Calculated properties

| compound | space group | case | method | calculated bandgap energy [eV] |
|---|---|---|---|---|
| BN2Na3 | No. 14 | +1.6% biaxial strain parallel to (100), zero out-of-plane strain | HSE06@PBE | 2.7 |
| GeS2O6 | P21/c | on the lattice of GeSe2O6 | HSE06@PBE | 4.1 |
| GaInPSb | No. 156 | biaxially strained by +1.6% in the (0001) plane | DFT-PBE | 0.0 |
| HfNbO4 | Pmn21 | - | DFT-r2SCAN | 0.0 |